Simulation summary

holmium cobalt germanide HoCo2Ge2 (I4/mmm); r2SCAN; real part of the relative permittivity at 633 nm: 1.9; imaginary part of the relative permittivity at 633 nm: 14